{"compound": "FeCu2Al4", "space_group": "I4/mmm", "method": "r2SCAN", "bulk modulus [GPa]": 120}